First-principles data

1. CsRbSn2O3 (cesium rubidium tin oxide) (R-3m): HSE06+D3 magnetic moment 0.0 Bohr magnetons per atom
2. DyNi2As2 (I4/mmm): PBEsol (remark: 4f moments left out) magnetic moment 0.0 Bohr magnetons per atom
3. NbSi31 (Cm): r2SCAN (remark: the magnetic order is undecided) magnetic moment 0.0 Bohr magnetons per atom
4. Mg3Rh2Hg (P4/mmm): r2SCAN magnetic moment 0.0 Bohr magnetons per atom